Computed values

When the initial uptake of MoCl5 after the inhibitor pyrrole (100 Pa; a full layer wherever it stays) on bare Mo(110) vs. a-SiO2 (4.1 OH/nm²) (precursor partial pressure 10 Pa) is calculated with transition-state theory on optB88-vdW//r²SCAN+rVV10 (no better than guessing on published processes) (remark: r2SCAN+rVV10 missed its lab check on sticking probabilities; first steps on ideal surfaces, not a film's selectivity; one patch of a glass that a learned potential made; the limits are for a further step that takes 1 s or no time; the slab has a lower form; this approach missed its lab check on selectivity; uptake on Mo(110) is rough; uptake on SiO2 is rough), the lower limit of log10 of the uptake-rate ratio Mo(110)/SiO2 at 400 °C is -4.3, the lower limit of log10 of the uptake-rate ratio Mo(110)/SiO2 at 550 °C is -6.1, the upper limit of log10 of the uptake rate on Mo(110) over that on SiO2 at 400 °C is 0.4 and the upper limit of log10 of the uptake rate on Mo(110) over that on SiO2 at 550 °C is -1.4.